First-principles data

## CuGe₂Zr (space group P4/nmm), isolated Te solute atom
r2SCAN results
remark: it replaces Ge
ΔH_sol at saturation: 0.70 eV
solute relaxation volume: 8.5 Å³ per solute atom

## α-Co₂Si, isolated P solute atom
r2SCAN results
remark: it replaces Si
ΔH_sol at saturation: 0.36 eV
solute relaxation volume: -0.6 Å³ per solute atom

## D023-Ga₃Zr, isolated Si solute atom
r2SCAN results
remark: it replaces Ga
ΔH_sol at saturation: 0.48 eV
solute relaxation volume: -2.0 Å³ per solute atom

## B₆Ni₂₀Ta₃ (space group Fm-3m), isolated Cu solute atom
r2SCAN results
remark: it replaces Ta
ΔH_sol at saturation: -0.03 eV
solute relaxation volume: -4.6 Å³ per solute atom

## CoMn₂Sn (space group Imm2), isolated Hf solute atom
r2SCAN results
remark: it replaces Co
ΔH_sol at saturation: 0.34 eV
solute relaxation volume: 13.0 Å³ per solute atom
solute magnetic moment: 0.4 μB

## Y2BiO2 (space group I4/mmm), dilute Ir solute
r2SCAN results
remark: it replaces Bi
ΔH_sol at saturation: 2.03 eV
solute relaxation volume: 4.4 Å³ per solute atom

## SrRu2P2 (space group I4/mmm), dilute S solute
r2SCAN results
remark: it replaces P
ΔH_sol at saturation: 1.49 eV
solute relaxation volume: -0.8 Å³ per solute atom

## Pd₃S (space group Cmcm), isolated In solute atom
r2SCAN results
remark: it replaces Pd
ΔH_sol at saturation: 1.45 eV
solute relaxation volume: 6.0 Å³ per solute atom

## In3Te4 (space group R-3m), dilute Mo solute
r2SCAN+rVV10 results
remark: it replaces In
ΔH_sol at saturation: 0.88 eV
solute relaxation volume: -7.1 Å³ per solute atom
solute magnetic moment: 2.1 μB

## RhTbZn (space group Pnma), isolated Cu solute atom
r2SCAN results
remark: it replaces Rh
ΔH_sol at saturation: 0.00 eV
solute relaxation volume: 0.1 Å³ per solute atom

## AlC₂Zr₃ MAX phase (space group P6₃/mmc), isolated Bi solute atom
r2SCAN results
remark: it replaces Al
ΔH_sol at saturation: -0.92 eV
solute relaxation volume: 2.7 Å³ per solute atom

## Chevrel-phase Mo₃S₄, isolated In solute atom
r2SCAN results
remark: it replaces S
ΔH_sol at saturation: 0.39 eV
solute relaxation volume: 1.8 Å³ per solute atom

## MoRu₃ (space group P-6m2), isolated Si solute atom
r2SCAN results
remark: it replaces Mo
ΔH_sol at saturation: 0.31 eV
solute relaxation volume: -3.0 Å³ per solute atom

## B2 CoGa (space group Pm-3m), isolated W solute atom
r2SCAN results
remark: it replaces Ga
ΔH_sol at saturation: 0.22 eV
solute relaxation volume: 5.6 Å³ per solute atom

## B₂C₂La (space group P4/mbm), dilute substitutional N impurity at the C site (NC)
r2SCAN results
ΔH_sol at saturation: 1.16 eV
solute relaxation volume: -2.9 Å³ per solute atom
E_bind of the solute with its most strongly bound neighboring vacancy: 1.53 eV

## Yb3Pd (space group Pnma), dilute As solute
r2SCAN results
remark: it replaces Pd
ΔH_sol at saturation: 0.55 eV
solute relaxation volume: 2.4 Å³ per solute atom